First-principles data

formula	symmetry	system	functional	remark	WF [eV]
TcCs<sub>2</sub>Br<sub>4</sub>I<sub>2</sub>	I4/mmm, no. 139	(1 0 0) face, 7.8-Å-thick slab	HISS	-	6.3
Sc4HfAl2	R-3m	(0001) surface, 7.3 Å film	r2SCAN+SOC	-	2.8
ZnCo<sub>2</sub>Ge	P4/mmm, no. 123	(1 1 0) face, 10.0-Å-thick slab	HISS	-	4.7
Zr2TaGe2	P4/mbm	(100) surface, 6.9 Å film	WC	-	3.8
MoGe2	P6222	(11-20) surface, 8.8 Å film	TPSS	-	4.2
CrFe3Sb4	P-3m1	(10-10) surface, 6.8 Å film	DFT-HSE06	doubtful	4.8
TiCoGe2	P4/nmm	(100) surface, 5.5 Å film	optPBE-vdW	-	4.4
CuAgCa<sub>4</sub>N<sub>2</sub>	Amm2, no. 38	(1 1 0) face, 7.1-Å-thick slab	N12	-	3.1
PtAl2	-	(311) film, about 7 Å thick, with Ni for the outermost Al	SOGGA	-	4.2
AlAuTa<sub>2</sub>	-	(110) thin film, ~8 Å thick, outermost Al replaced by In	DFT-r2SCAN	-	4.5
Ga<sub>4</sub>Ag<sub>2</sub>Sc<sub>3</sub>	C2/m, no. 12	(0 0 1) face, 14.5-Å-thick slab	DFT-HSE06	-	4.1
Ni<sub>4</sub>Pt<sub>5</sub>	C2/m, no. 12	(0 0 1) face, 22.7-Å-thick slab	DFT-PBEsol	-	5.0
ordered HfS<sub>1.4</sub>Se<sub>0.6</sub>	-	substitutional bromine on the sulfur site (site 6 of 7) in a sheet, 1 out of 14	HISS	doubtful	4.7
CaMgIn	P4/nmm	(100) surface, 13.3 Å film	DFT-HSE06	-	3.2
BaMn2Bi2	I4/mmm	(101) surface, 4.3 Å film	DFT-PBEsol	not the ground state	3.9
Pt<sub>2</sub>Te	P6<sub>3</sub>/mmc, no. 194	(0001) face, 4.3-Å-thick slab	rVV10	-	5.4